When a defect pair of an oxygen-for-carbon substitution and a missing silicon atom in 3C-SiC (space group F-43m) (3C polytype, charge 0, spin 1, about C3v symmetry, nucleus: C with 3 Si at 1.83 Å, with the most spin, mean of 3 alike) is calculated with PBEsol on HSE06 geometries, the ¹³C isotropic hyperfine parameter a_iso is 55.7 MHz, the dipolar part of the ¹³C hyperfine interaction, (A∥ − A_iso)/2 is 20.4 MHz and the Voronoi spin population of the atom is 0.483 electrons.